First-principles data

| crystal | space group | method | result |
|---|---|---|---|
| SrAg2F11 | I4/mcm | HSE06 hybrid DFT | computed smallest direct gap 1.79 eV |
| TlCoSbCl6 | P312 | HSE06 hybrid DFT | computed smallest direct gap 3.42 eV; computed E_g (with SOC) 3.19 eV |
| NiPu2O8 | C2/m | r2SCAN meta-GGA | computed smallest direct gap 1.42 eV; computed E_g (with SOC) 0.64 eV |
| Rh₂(SeO₃)₃ | P6₃/m, No. 176 | HSE06 hybrid DFT | computed smallest direct gap 3.40 eV; computed E_g (with SOC) 3.37 eV |
| LiCeF₄ | I4₁/a, No. 88 | HSE06 hybrid DFT | computed smallest direct gap 4.75 eV |
| GaTeSe₂ | P1, No. 1 | HSE06 hybrid DFT | computed smallest direct gap 1.33 eV; computed E_g (with SOC) 1.17 eV; computed lowest direct bandgap including spin-orbit interaction 1.33 eV |
| BaSn₂O₃ | Pca2₁, No. 29 | HSE06 hybrid DFT | computed smallest direct gap 1.90 eV; computed E_g (with SOC) 1.86 eV; computed lowest direct bandgap including spin-orbit interaction 1.89 eV |
| NaTlNpS₃ | P2₁/m, No. 11 | HSE06 hybrid DFT | computed smallest direct gap 1.85 eV |
| MgSiF₆·6H₂O | P2₁/c, No. 14 | HSE06 hybrid DFT | computed smallest direct gap 7.95 eV; computed E_g (with SOC) 7.95 eV |
| Na-ordered gamma-NaCo₂O₄ | - | HSE06 hybrid DFT | computed smallest direct gap 2.34 eV |
| C14H8Br2S2 | C2/c | HSE06 hybrid DFT | computed smallest direct gap 3.79 eV; computed E_g (with SOC) 3.74 eV |
| SrBe2As2 | P-3m1 | HSE06 hybrid DFT | computed smallest direct gap 1.70 eV; computed E_g (with SOC) 1.03 eV; computed lowest direct bandgap including spin-orbit interaction 1.59 eV |